First-principles data

With r2SCAN, we obtain for SnPdCa(101) surface (space group Pnma, #62) an E_vac − E_F of 3.04 eV.
With RPBE, we obtain for B2 CoFe(210) surface (space group Pm-3m, #221) an E_vac − E_F of 4.17 eV.
Calculations on Sn7Rh3(111) surface (space group Im-3m, #229) with r2SCAN yield an E_vac − E_F of 4.30 eV.
With r2SCAN, we obtain for the (010) surface of Mg2Co5B4 (space group Fmmm) an E_vac − E_F of 3.84 eV.
With r2SCAN, we obtain for the (112) surface of SmMn2Ge2 (space group I4/mmm) an E_vac − E_F of 4.15 eV.
Calculations on GaNiNb4(102) surface (space group P4/mcc, #124) (no spin) with r2SCAN yield an E_vac − E_F of 3.95 eV.
Calculations on the (111) surface of YGe3 (space group Cmcm) with r2SCAN yield an E_vac − E_F of 3.74 eV.
Calculations on BiRhSm(010) surface (space group Pnma, #62) with r2SCAN+rVV10 yield an E_vac − E_F of 3.88 eV.
Calculations on AlRh3Y2(01-12) surface (space group R-3m, #166) with r2SCAN+rVV10 yield an E_vac − E_F of 3.72 eV.
Calculations on the (112) surface of Ta5Ga3 (space group I4/mcm) with r2SCAN yield an E_vac − E_F of 4.16 eV.
Calculations on NbLaN2(014) surface (space group Pnma, #62) with r2SCAN yield an E_vac − E_F of 3.09 eV.
With r2SCAN+rVV10, we obtain for the (331) surface of C15 CaPt2 (space group Fd-3m) an E_vac − E_F of 3.51 eV.
Calculations on PtGe64(02-21) surface (space group R-3m, #166) with r2SCAN yield an E_vac − E_F of 4.79 eV.
Calculations on Hf4MgN5(310) surface (space group I4/m, #87) with r2SCAN yield an E_vac − E_F of 1.94 eV.
Calculations on PtRe2Ti3(110) surface (space group P4/mmm, #123) with r2SCAN yield an E_vac − E_F of 4.67 eV.
Calculations on C15 Ir2Y(110) surface (space group Fd-3m, #227) with PBEsol yield an E_vac − E_F of 4.27 eV.
With r2SCAN, we obtain for Co5Fe4Ge(510) surface (space group C2/m, #12) an E_vac − E_F of 4.84 eV.
Calculations on PdSc2Ge(11-2) surface (space group P21/m, #11) with r2SCAN yield an E_vac − E_F of 4.01 eV.
With PBEsol, we obtain for the (10-12) surface of Ti2TlC (space group P63/mmc) an E_vac − E_F of 3.43 eV.
Calculations on Heusler GaNbCo2(211) surface with r2SCAN+rVV10 yield an E_vac − E_F of 4.02 eV.
With r2SCAN, we obtain for the (31-2) surface of Nd2Rh4In3 (space group C2/m) an E_vac − E_F of 3.65 eV.
Calculations on epsilon-Ti2N(210) surface (space group P42/mnm, #136) with r2SCAN yield an E_vac − E_F of 3.92 eV.
Calculations on CdPt2Sb(110) surface (space group Pbcm, #57) with r2SCAN+rVV10 yield an E_vac − E_F of 4.42 eV.
Calculations on In3Zr5Si(11-20) surface (space group P63/mcm, #193) with r2SCAN+rVV10 yield an E_vac − E_F of 4.24 eV.